Calculated properties

Crystal; Space group; Case; Theory; Near-Fermi-level density of states (DOS, window half-width ≈ 0.4 eV) [states/eV per atom]
Ni-In-Sn compound Ni6InSn; P-6m2; neutral indium on the nickel site (site 1 of 2), simulation box of 24 atoms; mTASK; 0.659
Ti2In2N (titanium indium nitride); R-3m; neutral indium on the titanium site, simulation box of 35 atoms; DFT (LDA); 0.471
NiAs-type PtSn; -; titanium-for-platinum substitution, substituted fraction x = 1/16; DFT-PBEsol; 0.426
Rh3Sn7; Im-3m; neutral Sn vacancy (4-fold site), 40-atom cell; DFT (LDA); 0.390